Simulation summary

1. Pt6SnSb [P4/mmm]: r2SCAN meta-GGA single-crystal elastic constant C11 269 GPa, single-crystal elastic constant C12 183 GPa, single-crystal elastic constant C13 186 GPa, single-crystal elastic constant C33 268 GPa, single-crystal elastic constant C44 47.2 GPa, single-crystal elastic constant C66 44.7 GPa
2. monoclinic Sr8MgPt2 [C2/m, No. 12]: r2SCAN meta-GGA (remark: elastically unstable) single-crystal elastic constant C11 39.3 GPa, single-crystal elastic constant C12 12.0 GPa, single-crystal elastic constant C13 18.5 GPa, single-crystal elastic constant C22 41.2 GPa, single-crystal elastic constant C23 13.4 GPa, single-crystal elastic constant C33 33.5 GPa